Calculated properties

Formula, Symmetry, Theory, "Band centre from the valence band top (filled shells, I 5p) [eV]"
rhombohedral K2NaAsI6, R3, r2SCAN+rVV10, -1.14